Computed values

Q: What does r2SCAN give for CaPdO2 (space group P4/mmm)?
A: The net magnetic moment is 0.00 μB/atom.

Q: What does r2SCAN give for B2 GaRh?
A: The net magnetic moment is 0.00 μB/atom.

Task: estimate the r2SCAN+rVV10 result for orthorhombic ClGaHgS2 (space group Pca21, orthorhombic).
Answer: net magnetic moment 0.00 μB/atom

Task: estimate the r2SCAN+rVV10 result for orthorhombic La3Sb4Sr (space group Cmmm, orthorhombic).
Answer: net magnetic moment 0.00 μB/atom

Task: estimate the r2SCANh result for tetragonal zinc germanium nitride (space group P-4m2, tetragonal).
Answer: net magnetic moment 0.00 μB/atom

Task: estimate the r2SCAN result for monoclinic Bi2CrO8Si (space group P21/m, monoclinic).
Answer: net magnetic moment 0.00 μB/atom

Task: estimate the r2SCAN result for Hf2N3 (space group Ia-3).
Answer: net magnetic moment 0.00 μB/atom

Q: What does r2SCAN give for cubic Ge23Hg4 (space group Pm-3n, cubic)?
A: The net magnetic moment is 0.00 μB/atom.

Q: What does r2SCAN give for Mg3Si2 (space group P4/mbm)?
A: The net magnetic moment is 0.00 μB/atom.

Q: What does r2SCAN give for orthorhombic zirconium (space group C2221, orthorhombic)?
A: The net magnetic moment is 0.00 μB/atom.

Task: estimate the r2SCAN result for Ag3Nb4O12 (space group R-3).
Answer: net magnetic moment 0.05 μB/atom

Task: estimate the r2SCAN+rVV10 result for rhombohedral CaGa2Sb2 (space group R-3m, rhombohedral).
Answer: net magnetic moment 0.00 μB/atom

Q: What does optB86b-vdW give for orthorhombic IrMgSn2 (space group Cmcm, orthorhombic)?
A: The net magnetic moment is 0.00 μB/atom.

Task: estimate the HSEsol result for KNa2Ba2H5Br2 (space group I4/mmm).
Answer: net magnetic moment 0.00 μB/atom

Q: What does PBEsol give for cubic C3Sc3Zr (space group I4132, cubic) (remark: the magnetic order is undecided)?
A: The net magnetic moment is 0.13 μB/atom.

Q: What does r2SCAN give for monoclinic C12K23N24Tl (space group Cm, monoclinic)?
A: The net magnetic moment is 0.00 μB/atom.

Q: What does r2SCAN give for cubic zinc sulphate (space group F-43m, cubic)?
A: The net magnetic moment is 0.00 μB/atom.

Task: estimate the r2SCAN result for hexagonal B8Hf5PbSn (space group P-6m2, hexagonal).
Answer: net magnetic moment 0.00 μB/atom

Q: What does r2SCAN+rVV10 give for BeReON2H (space group R3m)?
A: The net magnetic moment is 0.00 μB/atom.

Task: estimate the HSE06 result for orthorhombic BBe2LiO4 (space group Pmn21, orthorhombic).
Answer: net magnetic moment 0.00 μB/atom

Q: What does r2SCAN give for rhombohedral ordered RuSe0.25S1.75 (space group R3, rhombohedral)?
A: The net magnetic moment is 0.00 μB/atom.

Task: estimate the r2SCAN+rVV10 result for orthorhombic Ni3Th (space group Immm, orthorhombic) (remark: the magnetic order is undecided).
Answer: net magnetic moment 0.08 μB/atom

Task: estimate the r2SCAN result for trigonal BPt2 (space group P-3m1, trigonal).
Answer: net magnetic moment 0.00 μB/atom

Q: What does r2SCAN+rVV10 give for MoO2(TeO3) (space group P21/m)?
A: The net magnetic moment is 0.00 μB/atom.